Calculated properties

Within r²SCAN, the (210) surface of Co3GaB (space group Pm-3m) is found to have a work function Φ of 4.79 eV.
Al3O6B (space group Pm, No. 6) was studied in r²SCAN, where its net spin moment equals 0.00 Bohr magnetons per atom.
Within r²SCAN, the Cu4S3(001) surface (space group P21212, No. 18) is found to have a work function Φ of 5.61 eV.
Within HSE06, Ta2Al2FeMn3N8 (space group Pc, No. 7) is found to have a calculated band gap with SOC of 2.71 eV.
InZrPt2 (space group P63/mmc, No. 194) (temperature: 1600) was studied in PET-MAD, where its difference between the highest and lowest coefficients of linear thermal expansion along the lattice axes over 300–1600 K, from molecular dynamics with a universal machine-learning interatomic potential equals 1.1 10⁻⁶/K.
Within r²SCAN, TiO2 (space group P-31m, No. 162) is found to have a formation energy of -3.26 eV/atom. When TiO2 (rutile, P42/mnm) is measured, the formation enthalpy is -218 kcal/mol, or -3.151 eV/atom (298 K).
Ba8O15 (space group C2/m, No. 12) was studied in DD-RSH-CAM with spin-orbit coupling, where its offset of the lowest direct gap above the band gap calculated with DD-RSH-CAM equals 0.00 eV.
Within r²SCAN, Ga4PtCsSi2 (space group P4/mmm, No. 123) is found to have a formation energy of -0.22 eV/atom.
MgGa2SnN4 (space group I-4) was studied in HSE06, where its calculated smallest direct gap equals 2.39 eV.
Al3InSb4 (space group Pmc21, No. 26) was studied in DD-r²SCANH with spin-orbit coupling, where its minimum direct energy gap less the fundamental gap with the dielectric-dependent hybrid DD-r²SCANH equals 0.00 eV.
Within r²SCAN, the Sn4Ag4Ni(10-10) surface (space group P-6m2, No. 187) (ISPIN = 1) is found to have a γ_surf of 0.75 J/m².
A neutral Al vacancy in ThAl4C4 (space group P-3m1) was studied in r²SCAN, where its net magnetic moment of the vacancy supercell relative to the pristine supercell equals 0.00 μB.
AlTe3 (space group P-3m1, No. 164) (scheme: MBD-FI, parts: layers) was studied in HSE06+TS (on r²SCAN+D4's structures), where its exfoliation energy per unit area (HSE06+TS-vdW) equals 17.6 meV/Å².
Within r²SCAN, the CsTe2O6(10-11) surface (space group R-3m, No. 166) (remark: may be polar) is found to have a γ_surf of 0.97 J/m².
Mg2Si2AsP3 (space group C2) was studied in r²SCAN, where its mass per unit volume equals 2.64 g/cm³, its energy relative to competing phases equals 3 meV per atom and its atomization energy per atom equals 3.72 eV/atom.
WTa3GaKTe4 (space group Immm, No. 71) was studied in r²SCAN+rVV10, where its atomic volume equals 26.7 Å^3/atom.